When hydrogen loss from adsorbed CH3CH(CH3)OH (CH3CH(CH3)OH* → CH3C(CH3)OH* + H*) on the Ru(0001) slab carrying 1.9 preadsorbed C5H4Me groups per nm² (1.59 nm² cell) is calculated with rev-vdW-DF2 (remark: this method missed its lab check on clean surfaces' barriers; any barrier to entering the layer is left out), the energy of the activated complex relative to the reactant in the gas phase is 0.14 eV. We ran RPBE//rev-vdW-DF2 on the reaction Ir(CH2CHCHCH2)(Cp)* → Ir(CH2CHCCH2)(Cp)* + H* on Ir(211) precovered with 7.7 NH per nm² (1.82 nm² cell) (remark: the barrier may be too high, as the path starts above the reactants' lowest state; any barrier to entering the layer is left out) and found that its energy of the activated complex relative to the reactant in the gas phase is 1.81 eV. When the surface reaction N2H4(ads) → 2 NH2(ads) on Mo(110) with C6H6 preadsorbed at a coverage of 1.7 nm⁻² (1.75 nm² cell) is calculated with r2SCAN+rVV10//rev-vdW-DF2 (remark: the same calculation in rev-vdW-DF2 missed its lab check on clean surfaces' barriers; any barrier to entering the layer is left out), the energy of the activated complex relative to the reactant in the gas phase is -1.17 eV. When the reaction SiH3CH3* → CH3* + SiH3* on Si-terminated PtSi(011) (axes b < a < c) precovered with 5.1 F per nm² (1.58 nm² cell) is calculated with rev-vdW-DF2 (remark: this method missed its lab check on clean surfaces' barriers), the energy of the activated complex relative to the reactant in the gas phase is 1.70 eV. When the reaction CoCp2* → Co(cyclo[CCHCHCHCH])(Cp)* + H* on Co/Si-terminated CoSi(100) precovered with 5.1 CH3 per nm² (1.56 nm² cell) is calculated with rev-vdW-DF2 (remark: this method missed its lab check on clean surfaces' barriers; any barrier to entering the layer is left out), the energy of the activated complex relative to the reactant in the gas phase is -0.72 eV. When the reaction CH3CH2OH* → CH3CHOH* + H* on Rh(111) precovered with 2.5 Me-amd per nm² (1.57 nm² cell, Me-amd: N,N'-dimethylacetamidinate) is calculated with optB88-vdW//rev-vdW-DF2 (remark: the same calculation in rev-vdW-DF2 missed its lab check on clean surfaces' barriers; any barrier to entering the layer is left out), the energy of the activated complex relative to the reactant in the gas phase is -0.06 eV. We ran optB88-vdW//rev-vdW-DF2 on cleavage of SiH2Cl2* into SiHCl2* + H* on a NiSi2(111) slab terminated by Si and pre-covered by 1.7 PF3 per nm² (1.15 nm² cell) (remark: the same calculation in rev-vdW-DF2 missed its lab check on clean surfaces' barriers) and found that its energy of the activated complex relative to the reactant in the gas phase is -0.02 eV and its transition-state destabilization relative to the clean surface, both energies referenced to the gas (positive = less stable) is -0.12 eV. We ran r2SCAN+rVV10//rev-vdW-DF2 on the reaction MoH2Cp2* → MoH2(cyclo[CCHCHCHCH])(Cp)* + H* on Si-terminated tetragonal MoSi2(112) precovered with 19.4 Mo per nm² (1.65 nm² cell) (remark: the same calculation in rev-vdW-DF2 missed its lab check on clean surfaces' barriers) and found that its energy of the activated complex relative to the reactant in the gas phase is -4.47 eV. When Al(CH3)2Cl* → Al(CH3)2* + Cl* on F-precovered, Al-terminated RuAl(100) (13.0 F/nm²) (1.07 nm² cell) is calculated with optB88-vdW//rev-vdW-DF2 (remark: the same calculation in rev-vdW-DF2 missed its lab check on clean surfaces' barriers; the layer rearranges into a higher form than its reference, and a lower one may exist; any barrier to entering the layer is left out), the energy of the activated complex relative to the reactant in the gas phase is -1.23 eV. We ran rev-vdW-DF2 on the reaction Ru(CO)4* → Ru(CO)3* + CO* on Ru/Si-terminated CsCl-type RuSi(110) precovered with 5.1 Cl per nm² (0.97 nm² cell) (remark: this method missed its lab check on clean surfaces' barriers; the barrier may be too high, as the path starts above the reactants' lowest state; the saddle has no imaginary mode on a rigid slab; the layer rearranges into a higher form than its reference, and a lower one may exist) and found that its energy of the activated complex relative to the reactant in the gas phase is -2.37 eV. When SiCl4* → SiCl3* + Cl* on the Ni-terminated δ-Ni2Si(100) surface (b < a < c setting) with 7.6 O/nm² preadsorbed (1.05 nm² cell) is calculated with RPBE//rev-vdW-DF2 (remark: the layer has a lower arrangement that the search missed; the surface itself rearranges; counts from the reactant's rearranged layer; may include a further rebuilding of the surface; any barrier to entering the layer is left out), the energy of the activated complex relative to the reactant in the gas phase is 1.45 eV. We ran r2SCAN+rVV10//rev-vdW-DF2 on cleavage of Si3H8* into SiH3SiHSiH3* + H* on a Mo3Si(110) slab terminated by Si and pre-covered by 3.7 N(CH3)2 per nm² (1.35 nm² cell) (remark: the same calculation in rev-vdW-DF2 missed its lab check on clean surfaces' barriers; the layer rearranges into a higher form than its reference, and a lower one may exist; the search may have missed a lower arrangement of the layer) and found that its energy of the activated complex relative to the reactant in the gas phase is -1.72 eV and its transition-state destabilization relative to the clean surface, both energies referenced to the gas (positive = less stable) is 0.16 eV.